compound, theory, remark, result
Sn0.7La0.3O1.85–4H-SiC interface, r2SCAN with hybrid band edges, a learned potential made the glass; this method failed a lab check: barrier for electrons, conduction band offset ΔE_c (positive if lower in 4H-SiC) -1.397 eV
"InGaAs (In content 43.75%)/InGaAs (In content 81.25%) heterostructure, coherently strained to (001)-oriented InP", HSE06 + spin-orbit coupling, -, conduction band offset ΔE_c (positive if lower in In0.4375Ga0.5625As) -0.135 eV; valence band offset ΔE_v (positive if lower in In0.8125Ga0.1875As) -0.071 eV; computed band gap E_g of In0.4375Ga0.5625As 0.627 eV; computed band gap E_g of In0.8125Ga0.1875As 0.421 eV
BeTe (110)/Si3Ge (112) [diamond structure (110)], r2SCAN+rVV10 with dielectric-dependent hybrid r2SCAN band edges, not checked against measurements, valence band offset ΔE_v (positive if lower in Si3Ge) -0.75 eV; conduction band offset ΔE_c (positive if lower in Si3Ge) 1.17 eV
"Lu5Si3 in contact with Si (001), with interfacial La", r2SCAN with HSE06 band edges, this method failed its lab check, Schottky barrier Φ_n 0.26 eV; Schottky barrier Φ_p 0.86 eV